DFT results

| formula | system | method | remark | result |
|---|---|---|---|---|
| cobalt at the Σ5 [001](210) symmetrical tilt grain boundary in fcc rhodium | substituted for Rh, areal solute concentration 3.1 atoms/nm² | LDA | - | Co dopant magnetic moment 1.47 μ_B |
| reaction MoO2(acac)2(g) + 2 Si2H6(g) → Mo(s) + 2 CH3CCC(CH3)O(g) + 4 SiO(g) + 7 H2(g) | acac: acetylacetonate | r2SCAN+rVV10//rev-vdW-DF2 | this method missed its lab check, putting depositions too far uphill | ZPE-uncorrected reaction energy (electronic energies only) 11.60 eV; thermodynamic driving force as ΔG of reaction at 200 °C, each gas at 1 bar 4.06 eV; thermodynamic driving force as ΔG of reaction at 300 °C, each gas at 1 bar 2.65 eV; thermodynamic driving force as ΔG of reaction at 400 °C, each gas at 1 bar 1.24 eV |
| gas-phase dissociative ionization e⁻ + InHMeCl → InHMe + Cl⁺ + 2 e⁻ | - | B2GP-PLYP-D3(BJ)//ωB97X-D3(BJ) | not checked against measurements | minimum energy thermochemically required for the reaction at 0 K 17.13 eV |
| EtOH adsorbed on Si0.5Ge0.5(100)-(2×1), with one H on each dimer atom | adsorbed without dissociation, 0.82/nm² | RPA+rSE@PBEsol//r2SCAN+rVV10 | not checked against measurements; one random arrangement of the alloy | adsorption energy, negative when adsorption is favourable -0.37 eV |